{"compound": "ZrHfO4", "space_group": "Pc", "system": "W_Hf–H_i complex, net magnetization 0 μB (q = +3), 1 μB (q = +2)", "method": "DD-r2SCAN", "remark": "the pair isn't bound at some charges", "mass-weighted structural difference ΔQ = (Σ mi ΔR_i²)^½ between charge states +3 and +2 [amu^½ Å]": 2.04, "maximum displacement of any atom between the q = +3 and q = +2 geometries [Å]": 0.14}
{"compound": "wurtzite GaN with Li on 8.33% of the cation sites and Ti on 16.7% of the cation sites", "system": "stress-free, one quasi-random Ga36Ti8Li4N48 cell, uniform polarization reversal through the layered hexagonal structure", "method": "LDA", "remark": "the same calculation in r2SCAN+rVV10 missed its lab check; real films switch at far lower fields", "forward-switching intrinsic Ec, from the steepest gradient of the energy–polarization path [MV/cm]": 24.4, "Ec,int from the path's maximum slope, backward direction [MV/cm]": 25.9}
{"compound": "H-terminated diamond(111), with one H on each top C atom", "system": "ordered monolayer of the alkene C10H20 (C-H* + R-CH=CH2 → C-CH2CH2R*, R = octyl), surface density 3.65 molecules per nm², 1 in each cell", "method": "optB88-vdW on rev-vdW-DF2 geometries", "remark": "this kind of calculation missed its lab check; such changes were mostly too negative", "ΔΦ (vacuum level shift, no band bending) [eV]": -0.38}
{"compound": "β-Si3N4(0001) surface terminated with 6.0 NH2 and 6.0 NH per nm²", "system": "band of the scissor of NH2 bonded to Si (one mode per cell) at the reacting site before the step N-H* + B2H6 → N-B2H5* + H2, A_cell = 1.5 nm²", "method": "GGA-PBEsol", "remark": "such values missed their lab check in r2SCAN+rVV10", "ω_harm [cm⁻¹]": 1442}
{"compound": "corundum (Al2O3)", "system": "Ga_Al–Si_Al complex, charge -1, atom: Ga with 6 O at 2.10 to 2.58 Å, part of the defect", "method": "PBEsol ΔSCF on r2SCAN geometries", "remark": "such values missed their lab check, which had only other elements", "Ga 2p XPS chemical shift vs. Ga on the Al site (q = 0) [eV]": -2.42}
{"compound": "ferroelectric TaLiO3", "system": "Re_Li", "method": "DD-RSH-CAM", "remark": "this charge state isn't settled", "d_min(Re–O), q = +3 [Å]": 2.01, "distance of the Re atom from the lattice site, charge +3 [Å]": 0.24, "d_min(Re–O), q = +2 [Å]": 2.04, "distance of the Re atom from the lattice site, charge +2 [Å]": 0.41, "d_min(Re–O), q = 0 [Å]": 2.12, "distance of the Re atom from the lattice site, charge 0 [Å]": 0.50}
{"compound": "amorphous InGaZnO4 of low density (5.24 g/cm³)", "system": "Ga atom (neighbours O at 1.81, 1.87 and 1.87 Å; nearest metal Ga at 2.92 Å; 2.26 Å from the defect) with the most spin in its sphere at an O vacancy holding one H (charge 0; as H on metal; the missing O was bonded to 2 Ga and 1 Zn; nearest metals Ga at 1.7 Å, Zn at 2.0 Å, Ga at 2.3 Å, Zn at 3.0 Å and Zn at 3.4 Å)", "method": "r²SCAN", "remark": "a learned potential made the glass; it may ionize in a larger cell; this form is never the stable one in HSE06", "atomic s spin population ρs in the PAW sphere [electrons]": 0.051, "p-electron spin moment of the atom within its PAW sphere [electrons]": 0.070, "d component of the site-projected spin magnetisation (PAW sphere) [electrons]": 0.013}
{"compound": "O interstitial near the amorphous HfO2/amorphous InGaZnO4 interface", "system": "0.8 Å into the amorphous InGaZnO4 from interface 2, bonded to 1 Hf + 1 In + 1 O at charge +1, bonded to 1 Ga + 2 Hf at charge -2", "method": "TASK", "remark": "one site in one model; one charge is only metastable; the glass itself may hold the carrier; includes a wider rearrangement of the stack; the defect moves or rebonds away from this site; its depth differs with its charge; the same calculation in HSE06 missed its lab check", "thermodynamic charge-state transition energy (0/-1) measured from the valence band top of amorphous InGaZnO4 [eV]": 2.58}